Q: What does PBEsol give for Mo3NbC2N2 (P3m1) (uniaxial [11-20] strain of +1.6%, laterally clamped)?
A: The near-Fermi-level density of states (DOS, window half-width ≈ 0.2 eV) is 0.346 states/eV per atom, the elastic strain energy is 4.877 meV/atom and the uniaxial tensile stress (negative in compression) is 9.553 GPa.

Q: What does vdW-DF-C09 give for Al4CuRh (Cmmm) (at 15 gigapascals)?
A: The near-Fermi-level density of states (DOS, window half-width ≈ 0.2 eV) is 0.373 states/eV per atom.

Q: What does PBE give for tungsten(VI) sulfide (Pm-3m)?
A: The near-Fermi-level density of states (DOS, window half-width ≈ 0.2 eV) is 0.628 states/eV per atom and the average Fermi velocity is 5.451 10⁵ m/s.

Task: estimate the PW91 result for Sn2CuAuNi4 (R-3m) (biaxially strained by +4.5% in the (0001) plane, cell otherwise fixed).
Answer: near-Fermi-level density of states (DOS, window half-width ≈ 0.2 eV) 0.580 states/eV per atom

Task: estimate the r2SCAN result for TiSi2NbC4 (P3m1).
Answer: near-Fermi-level density of states (DOS, window half-width ≈ 0.2 eV) 0.294 states/eV per atom

Q: What does revPBE give for Zn2HgSe3 (Immm)?
A: The near-Fermi-level density of states (DOS, window half-width ≈ 0.2 eV) is 0.354 states/eV per atom.

Task: estimate the PBEsol result for EuPd2Sn2 (P4/nmm) (-0.75% biaxial strain in the (100) plane) (remark: doubtful).
Answer: near-Fermi-level density of states (DOS, window half-width ≈ 0.2 eV) 1.031 states/eV per atom and spin polarisation of the electronic states near the Fermi level 55.72 %

Q: What does PBE give for Ni5IrFeMn (Pmm2)?
A: The near-Fermi-level density of states (DOS, window half-width ≈ 0.2 eV) is 1.055 states/eV per atom, the spin polarisation of the electronic states near the Fermi level is 6.38 % and the maximum site-projected spin moment is 2.968 μ_B.

Q: What does LDA give for an isolated sheet of HfSeTe?
A: The near-Fermi-level density of states (DOS, window half-width ≈ 0.2 eV) is 0.201 states/eV per atom.

Q: What does PBE give for ZrTaSe2 (P-6m2)?
A: The near-Fermi-level density of states (DOS, window half-width ≈ 0.2 eV) is 1.012 states/eV per atom and the average Fermi velocity is 2.483 10⁵ m/s.

Q: What does PBE give for NiFeB2 (Pmn21) (remark: doubtful)?
A: The near-Fermi-level density of states (DOS, window half-width ≈ 0.2 eV) is 0.275 states/eV per atom.

Q: What does LDA give for FeCo4 (I4/mmm) (+2% uniaxial strain along [100], other dimensions held)?
A: The near-Fermi-level density of states (DOS, window half-width ≈ 0.2 eV) is 1.077 states/eV per atom, the spin polarisation of the electronic states near the Fermi level is -51.18 % and the maximum site-projected spin moment is 2.481 μ_B.

Q: What does LDA give for Ni7Pd (P2/m) (biaxially strained by +3% in the (001) plane, cell otherwise fixed)?
A: The near-Fermi-level density of states (DOS, window half-width ≈ 0.2 eV) is 1.799 states/eV per atom, the spin polarisation of the electronic states near the Fermi level is -80.29 % and the maximum site-projected spin moment is 0.673 μ_B.

Q: What does LDA give for NbTiN2 (P-6m2) (under uniaxial strain of +1% in the [0001] direction)?
A: The near-Fermi-level density of states (DOS, window half-width ≈ 0.2 eV) is 0.445 states/eV per atom and the average Fermi velocity is 3.718 10⁵ m/s.

Task: estimate the r2SCAN result for tantalum(III) nitride (P63/mmc).
Answer: near-Fermi-level density of states (DOS, window half-width ≈ 0.2 eV) 0.208 states/eV per atom

Q: What does LDA give for cubic BaPbO3 (Pm-3m) (remark: doubtful)?
A: The near-Fermi-level density of states (DOS, window half-width ≈ 0.2 eV) is 0.108 states/eV per atom.